formula & symmetry & method & result \\
\hline
orthorhombic Cs$_{2}$CdTe$_{2}$ & Cmc2$_{1}$ & PBE & density ρ 4.52 g/cm^3; formation energy with respect to competing phases 33 meV/atom; E$_{coh}$ per atom 2.25 eV per atom \\
CsTaB2O6 & Pmn21 & r²SCAN+rVV10 & density ρ 4.98 g/cm^3; formation energy with respect to competing phases -19 meV/atom; E$_{coh}$ per atom 6.70 eV per atom \\
rhombohedral Pb$_{3}$S$_{2}$I$_{2}$ & R$\bar{3}$m & rev-vdW-DF2 & ΔH$_{f}$ -0.60 eV per atom \\
orthorhombic CrHfS$_{3}$ & Pna2$_{1}$ & r²SCAN & computed smallest direct band-gap energy E$_{g}$,dir 0.22 eV \\